1. Hf2SnSiO8 [Imm2]: DFT (PBEsol) B0 221 GPa
2. SrTaNO2 [Pmc21]: DFT (PBEsol) mean atomic volume 13.1 Å3/atom
3. Sc4PAsBi2 [P2/m], neutral Bi-on-As antisite, 32-atom cell: r²SCAN+SOC density of states N(E) averaged over approximately EF ± 0.4 eV 0.289 states/eV per atom
4. RuB2 [Pmmn], W substituting for Ru, 1 in 8: DFT (r2SCAN) ΔE_sub -0.16 eV
5. LaAgSeTe [P21/c], neutral Te on the Se site, 32-site supercell, all Δμ = 0 relative to the elemental phases: PET-OMat-S (machine-learned potential) defect formation energy 0.82 eV
6. Hf-Fe-Al compound HfFe2Al [P4/mmm], neutral Fe on the Hf site, 32-site supercell: DFT (r2SCAN) mean radial displacement of the defect's first coordination shell (positive outward) -0.113 Å, maximum atomic displacement in the host lattice 0.114 Å
7. Rb2MgCl2I2 (100) surface [I4/mmm], 7.6 Å thick layer: DFT (r2SCAN) CBM depth below vacuum 1.67 eV
8. BaYB12 (barium yttrium boride) [Fm-3m], neutral missing Y atom, 56-site supercell, all Δμ = 0 relative to the elemental phases: hybrid DFT (HSE06) (remark: doubtful: it includes the strain energy of another functional's geometry) defect formation energy 3.79 eV